First-principles data

According to LAK ΔSCF on r²SCAN geometries, a Ga atom (neighbours O at 1.85, 1.94, 2.05 and 2.05 Å; H at 1.72 Å; nearest metal Ga at 2.96 Å; 1.72 Å from the defect) at an O vacancy holding one H (charge +1; as H on metal; the missing O was bonded to 1 In and 2 Ga; nearest metals Ga at 1.9 Å, In at 2.3 Å, Ga at 2.5 Å, Ga at 2.8 Å and Ga at 3.5 Å) in amorphous In-Ga oxide (In:Ga = 1:2) (remark: not checked against measurements; a learned potential made the glass; without the cell's charged background, about 0.2 eV higher per unit of positive charge) has a Ga 2p chemical shift in binding energy, referenced to the average of all Ga sites in the defect-free film of 0.25 eV.
According to r²SCAN ΔSCF, a nearest-neighbor V_As–Cu_Ga pair in zinc-blende GaAs (space group F-43m, cubic) (charge -1, atom: Ga with 3 As at 2.51 to 2.62 Å and 1 Ga at 2.95 Å, 2.0 Å from the defect) (remark: such values missed their lab check, which had only other elements; one k-point can split like atoms by about 0.3 eV) has a Ga 2p core-level shift relative to the perfect crystal of -0.39 eV, an initial-state Ga 2p binding-energy shift with respect to the pristine crystal of -0.25 eV and a final-state term of the Ga 2p CLS (referenced to the defect-free bulk) of -0.14 eV.
At the r²SCAN ΔSCF level, a Ga atom (neighbours O at 1.87, 1.88, 1.90, 1.91 and 2.15 Å; nearest metal Zn at 3.02 Å) in amorphous In-Ga-Zn oxide (In:Ga:Zn = 3:2:1) (defect-free, quenched sample 6) (remark: not checked against measurements; a learned potential made the glass) shows a Ga 2p chemical shift in binding energy, referenced to the average of all Ga sites in the defect-free film of -0.12 eV.
At the HSE06 ΔSCF on r²SCAN geometries level, a Ga atom (neighbours O at 1.84, 1.87, 1.92 and 1.97 Å; H at 1.73 Å; nearest metal In at 3.11 Å; 1.73 Å from the defect) at an O vacancy with one H 4.3 Å away (charge -1; as H on metal; the missing O was bonded to 2 In and 1 Ga; the metals nearest to the vacant site are In at 1.8 Å, In at 2.0 Å, In at 2.2 Å, In at 2.3 Å and In at 3.8 Å) in indium gallium oxide (amorphous, 2 In per 1 Ga) (remark: not checked against measurements; a learned potential made the glass; it may ionize in a larger cell; metals trap two of the electrons, and in HSE06 such forms are almost never as stable as charge +1; without the cell's charged background, about 0.2 eV higher per unit of positive charge) shows a Ga 2p chemical shift in binding energy, referenced to the average of all Ga sites in the defect-free film of -0.42 eV.
At the LAK ΔSCF on r²SCAN geometries level, a Ga atom (with a share of the trapped electrons; neighbours O at 1.84, 1.91 and 1.95 Å; nearest metal Ga at 2.39 Å; 2.47 Å from the defect) at interstitial H (charge -1; as a hydroxyl; nearest metals Ga at 2.3 Å, Ga at 2.5 Å, Ga at 2.6 Å, Zn at 2.7 Å and Ga at 2.9 Å) in gallium zinc oxide (amorphous, 5 Ga per 1 Zn) (remark: not checked against measurements; a learned potential made the glass; metals trap two of the electrons; without the cell's charged background, about 0.2 eV higher per unit of positive charge) shows a Ga 2p chemical shift in binding energy, referenced to the average of all Ga sites in the defect-free film of -0.44 eV.
At the HSE06 ΔSCF on r²SCAN geometries level, a Ga atom (neighbours O at 1.83, 1.91, 1.92 and 1.99 Å; H at 1.76 Å; nearest metal Ga at 2.93 Å; 1.76 Å from the defect) at an O vacancy holding one H (charge -1; as H on metal; the missing O was bonded to 1 In, 2 Ga and 1 Zn; nearest metals Zn at 1.6 Å, Ga at 2.0 Å, Ga at 2.1 Å, In at 2.5 Å and Ga at 2.9 Å) in amorphous In-Ga-Zn oxide (In:Ga:Zn = 2:3:1) (remark: not checked against measurements; a learned potential made the glass; it may ionize in a larger cell; metals trap two of the electrons, and in HSE06 such forms are almost never as stable as charge +1; without the cell's charged background, about 0.2 eV higher per unit of positive charge) shows a Ga 2p chemical shift in binding energy, referenced to the average of all Ga sites in the defect-free film of -0.39 eV.
At the LAK ΔSCF on r²SCAN geometries level, a Ga atom (neighbours O at 1.81, 1.82 and 1.93 Å; H at 1.65 Å; nearest metal Zn at 3.00 Å; 1.65 Å from the defect) at an O vacancy holding two H (charge +2; as one H on metal and a hydroxyl; the missing O was bonded to 1 Ga and 2 Zn; nearest metals Ga at 1.7 Å, Zn at 2.1 Å, Zn at 2.1 Å, Zn at 2.9 Å and Zn at 3.8 Å) in gallium zinc oxide (amorphous, 1 Ga per 1 Zn) (remark: not checked against measurements; a learned potential made the glass; without the cell's charged background, about 0.2 eV higher per unit of positive charge) shows a Ga 2p chemical shift in binding energy, referenced to the average of all Ga sites in the defect-free film of 0.56 eV.
At the LAK ΔSCF on r²SCAN geometries level, a Ga atom (with a share of the trapped electrons; neighbours O at 1.91, 1.91, 2.04 and 2.28 Å; nearest metal Ga at 2.46 Å; 4.2 Å from the defect) at interstitial H (charge -1; as a hydroxyl; nearest metals Zn at 2.4 Å, Ga at 2.4 Å, Ga at 2.4 Å, Zn at 2.5 Å and Ga at 2.6 Å) in amorphous Ga-Zn oxide (Ga:Zn = 2:1) (remark: not checked against measurements; a learned potential made the glass; metals trap two of the electrons; includes a lasting rearrangement of the glass; without the cell's charged background, about 0.2 eV higher per unit of positive charge) shows a Ga 2p chemical shift in binding energy, referenced to the average of all Ga sites in the defect-free film of -0.54 eV.
At the LAK ΔSCF on r²SCAN geometries level, the nearest metal to an H on metal at an O vacancy holding one H (charge +1) in Ga2O3 in the amorphous state (remark: not checked against measurements; a learned potential made the glass; without the cell's charged background, about 0.2 eV higher per unit of positive charge; some sites include a lasting rearrangement of the glass) shows an average Ga 2p chemical shift at 24 gallium sites from the mean gallium binding energy in the defect-free film of 0.16 eV, a lowest Ga 2p chemical shift from the mean gallium binding energy in the defect-free film (24 sites where the atom is gallium) of -0.30 eV, a Ga 2p BE shift vs. the defect-free film's Ga mean (highest of 24 sites occupied by Ga) of 0.66 eV, an average Ga 2p binding energy of the 14 sites bonded to 3 O and 1 H minus the average for Ga in the defect-free film of 0.11 eV and an average Ga 2p binding energy of the 10 sites bonded to 4 O and 1 H minus the average for Ga in the defect-free film of 0.23 eV.
According to HSE06 ΔSCF on r²SCAN geometries, a Ga atom (neighbours O at 1.85, 1.85, 1.87 and 1.87 Å; nearest metal Ga at 3.07 Å; 2.13 Å from the defect) at an O vacancy (charge +2; the missing O was bonded to 3 Ga; nearest metals Ga at 1.6 Å, Ga at 2.0 Å, Ga at 2.1 Å, In at 2.9 Å and Ga at 3.6 Å) in indium gallium oxide (amorphous, 1 In per 5 Ga) (remark: not checked against measurements; a learned potential made the glass; without the cell's charged background, about 0.2 eV higher per unit of positive charge) has a Ga 2p chemical shift in binding energy, referenced to the average of all Ga sites in the defect-free film of 0.93 eV.